Simulation summary

orthorhombic Ta3Al5 (space group Pmmm, #47), tin atom occupying an aluminum lattice site (site 1 of 4), 20% Sn substitution by PBEsol -> electronic density of states near the Fermi level (within about 0.4 eV) 0.583 states/eV per atom
monoclinic ZnSiS3 (space group Cc, #9), (010) surface plane, 11.1 Å slab by PBE -> ionization potential 6.0 eV
orthorhombic ordered Zr0.25Ti0.75O2 (space group C222, #21), neutral oxygen-site vacancy (site 1 of 3), 36 atoms/cell by PBEsol -> average outward displacement of the defect's nearest neighbors 0.149 Å, maximum atomic displacement in the host lattice 0.185 Å
CsH2PO4 (space group P21/m), neutral Cs vacancy, 32-atom cell, from the pure elements by LDA -> formation energy 6.6 eV